DFT results

At the DFT (PBEsol) level, defect chalcopyrite ZnGa2S4 (I-4) (+1% uniaxial strain along [100]) shows a hole mass (harmonic mean over directions) of 0.540 m_e, an energy relative to the unstrained cell of 0.258 meV/atom and a uniaxial stress, positive in tension of 0.492 GPa.

At the DFT (LDA) level, wurtzite MgTe (at 1 GPa) shows a calculated band gap of 2.40 eV. Experimentally, MgTe (β, wurtzite, P63mc) at ambient pressure has a band gap of 3.49 eV (direct).

At the HSE06@PBE level, a two-dimensional crystal of WSeTe (-2.4% biaxial strain in its plane) shows an electron affinity of 3.11 eV.

According to GLLB-SC, 4H-ZnS (P63mc) (+1.5% biaxial strain in the (0001) plane) has a calculated smallest direct gap of 3.799 eV. In the lab, unstrained ZnS (4H, P63mc) shows a band gap of 3.85 eV.